Computed values

ordered Mg0.5Zn0.5Te in P-4m2 was studied in HSE06, where its atomic volume equals 31.4 Å³/atom.
Cu2GaBS4 in I-4 was studied in HSE06, where its κL along the highest-κL direction (BTE, HSE06, 300 K) equals 6.15 W m-1 K-1.
a (001)-oriented B2S2O9 surface in C2 was studied in r²SCAN+rVV10, where its surface energy σ equals 0.12 J/m2.
Within Boltzmann equation in r²SCAN, K2Sn3O7 in Pnma is found to have a relative coherence contribution to the lattice thermal conductivity at 300 K (BTE, r2SCAN) of 6.20 % and a mean relative phonon linewidth at 300 K (r2SCAN) of 1.7 %.